{"formula": "hexagonal LaGdNi4Ga2", "sg": "P-6m2", "case": "external pressure of 12 GPa", "xc": "HSE", "net magnetic moment μ [μ_B/atom]": 0.9}
{"formula": "tetragonal CrO (chromium(II) oxide)", "sg": "P42/mmc", "case": "using the CuO cell parameters", "xc": "PBEsol+SOC", "net magnetic moment μ [μ_B/atom]": 1.5}
{"formula": "cubic MnRhCoSi", "sg": "F-43m", "xc": "GGA-PBEsol", "net magnetic moment μ [μ_B/atom]": 1.2}
{"formula": "BaOsPtO6", "sg": "P-31c", "xc": "r²SCAN-L", "net magnetic moment μ [μ_B/atom]": 0.2}
{"formula": "rhombohedral YMn3Al3GaO12", "sg": "R-3", "case": "parallel spin alignment", "xc": "r²SCAN", "net magnetic moment μ [μ_B/atom]": 0.6}
{"formula": "Tl2RhF6", "sg": "Fm-3m", "case": "-2% uniaxial strain along [110]", "xc": "HSE", "net magnetic moment μ [μ_B/atom]": 0.1}
{"formula": "trigonal Ti2VSSe5", "sg": "P3m1", "xc": "sX-LDA", "net magnetic moment μ [μ_B/atom]": 0.1}
{"formula": "Ca2NiO4", "sg": "Fd-3m", "case": "on the lattice of Sr2NiO4", "xc": "PBEsol+U", "net magnetic moment μ [μ_B/atom]": 0.6}
{"formula": "tetragonal RhCo4Ga5", "sg": "P4/mmm", "case": "-1% uniaxial deformation along [001]", "xc": "BEEF-vdW", "net magnetic moment μ [μ_B/atom]": 0.1}
{"formula": "cubic CaMnAu2", "sg": "Fm-3m", "xc": "GGA-PBEsol", "net magnetic moment μ [μ_B/atom]": 1.1}
{"formula": "RbAmO2F2", "sg": "R-3m", "case": "+1.5% biaxial strain in the (11-20) plane", "xc": "GGA-PBEsol", "net magnetic moment μ [μ_B/atom]": 0.7}
{"formula": "monoclinic Co6NiPd", "sg": "Pm", "case": "ordering with Pm symmetry, 56% of pairs unlike", "xc": "HSE", "net magnetic moment μ [μ_B/atom]": 1.5}